DFT results

- orthorhombic CrCuK$_4$S$_4$ (I222, No. 23), (001)-plane biaxial strain: +2%: LDA density of states within about 0.2 eV of the Fermi energy 0.517 states/eV per atom, spin polarisation in the vicinity of the Fermi level 100 %, largest local spin magnetic moment μ$_{spin}$ 2.980 μ_B, ΔE vs. the undeformed cell 3.381 meV/atom, average in-plane stress (σ$_{xx}$ + σ$_{yy}$)/2 (tensile > 0) 0.993 GPa
- B2 AlNi: LDA+SOC density of states within about 0.2 eV of the Fermi energy 0.409 states/eV per atom, average Fermi velocity 7.136 10⁵ m/s
- orthorhombic CGe$_4$Si$_3$Sn$_2$ (Imm2, No. 44): PBEsol density of states within about 0.2 eV of the Fermi energy 0.116 states/eV per atom
- rhombohedral Cu$_2$MoS$_6$Sn (R3, No. 146): PBE density of states within about 0.2 eV of the Fermi energy 0.333 states/eV per atom
- orthorhombic O$_4$TiW (Cmmm, No. 65): PW91 density of states within about 0.2 eV of the Fermi energy 0.625 states/eV per atom
- InVO2S2 (Cmmm), on the lattice of InTaO2S2: PBE density of states within about 0.2 eV of the Fermi energy 0.439 states/eV per atom
- orthorhombic AlCu$_3$ (Pmmm, No. 47): LAK density of states within about 0.2 eV of the Fermi energy 0.271 states/eV per atom, average Fermi velocity 10.54 10⁵ m/s
- fluorite-type NiSi$_2$: TPSS density of states within about 0.2 eV of the Fermi energy 0.304 states/eV per atom, average Fermi velocity 6.513 10⁵ m/s